Simulation summary

## Sc10Ga3Bi3 in P-62m
r2SCAN results
unscreened plasma frequency: 1.54 eV
square root of the mean-square Fermi velocity: 1.92 ×10⁵ m/s
ρ0 × λ: 42.4 ×10⁻¹⁶ Ω m²
minimum plasma frequency: 1.33 eV
ħω_p (max): 1.64 eV
figure of merit ρλ along the optimal transport axis: 39.7 ×10⁻¹⁶ Ω m²

## La2CCl in R-3m
r2SCAN results
unscreened plasma frequency: 3.50 eV
square root of the mean-square Fermi velocity: 5.17 ×10⁵ m/s
ρ0 × λ: 21.6 ×10⁻¹⁶ Ω m²
minimum plasma frequency: 1.77 eV
ħω_p (max): 4.09 eV
figure of merit ρλ along the optimal transport axis: 15.9 ×10⁻¹⁶ Ω m²

## Sc2Pt4InGe in Amm2
r2SCAN results
unscreened plasma frequency: 3.21 eV
square root of the mean-square Fermi velocity: 4.67 ×10⁵ m/s
ρ0 × λ: 24.0 ×10⁻¹⁶ Ω m²
minimum plasma frequency: 2.25 eV
ħω_p (max): 4.40 eV
figure of merit ρλ along the optimal transport axis: 13.5 ×10⁻¹⁶ Ω m²

## Y2RhIr4Ge3 in P-4m2
r2SCAN results
unscreened plasma frequency: 2.65 eV
square root of the mean-square Fermi velocity: 3.22 ×10⁵ m/s
ρ0 × λ: 25.8 ×10⁻¹⁶ Ω m²
minimum plasma frequency: 1.77 eV
ħω_p (max): 2.99 eV
figure of merit ρλ along the optimal transport axis: 20.9 ×10⁻¹⁶ Ω m²